{"compound": "BaV8O21", "space_group": "P-1", "method": "r2SCAN+U", "shear modulus [GPa]": 37, "Young's modulus [GPa]": 95}
{"compound": "CdZn3Se4", "space_group": "P-43m", "method": "r2SCAN+rVV10", "shear modulus [GPa]": 24, "Young's modulus [GPa]": 65}
{"compound": "Sr23Zr4TiO32", "space_group": "Cmmm", "method": "DFT (r2SCAN)", "shear modulus [GPa]": 58, "Young's modulus [GPa]": 145}
{"compound": "TaMoB", "space_group": "Cmcm", "method": "DFT (r2SCAN)", "shear modulus [GPa]": 178, "Young's modulus [GPa]": 443}
{"compound": "ErPt5", "space_group": "P6/mmm", "method": "DFT (r2SCAN)", "shear modulus [GPa]": 81, "Young's modulus [GPa]": 215}
{"compound": "Ga4Al2O9", "space_group": "C2/m", "method": "r2SCAN+rVV10", "shear modulus [GPa]": 90, "Young's modulus [GPa]": 234}
{"compound": "Ba16Mn7ZrO32", "space_group": "C2/m", "method": "r2SCAN+U", "shear modulus [GPa]": 56, "Young's modulus [GPa]": 143}
{"compound": "YCo3Ni2", "space_group": "P6/mmm", "method": "DFT (r2SCAN)", "shear modulus [GPa]": 43, "Young's modulus [GPa]": 116}